Simulation summary

Q: What does r2SCAN+rVV10 give for hexagonal Nb₄AlC₃(0001) on a monoclinic AlGa₃N₄(010) [wurtzite (11-20)] substrate?
A: The shortest distance across is 2.16 Å and the interface dipole is 0.566 eV.

Q: What does r2SCAN+rVV10 give for P4/mmm MnIr(110) on C2/c GdNbO4(010)?
A: The shortest distance across is 1.98 Å and the interface dipole is 0.962 eV.

Task: estimate the r2SCAN+rVV10 result for trigonal Ti₂O(011̄1) on a hexagonal Ba₄Ta₂O₉(0001) substrate (remark: this method failed a lab check: work of separation).
Answer: work of separation 0.682 J/m²

Q: What does r2SCAN+rVV10 give for cubic RbCl(110) on a cubic ZnAl₂O₄(110) substrate?
A: The work of separation is 0.570 J/m², the shortest distance across is 2.34 Å and the interface dipole is -1.65 eV.